[r2SCAN+rVV10//rev-vdW-DF2] an adlayer of atomic N on Rh(100), 1.16 nm² cell (remark: the surface itself rearranges; at best metastable in rev-vdW-DF2; may be far too high, as forms that rebuild the surface were set aside): mean formation energy per adsorbate at 15.5 per nm², against N₂(g) = 0.41 eV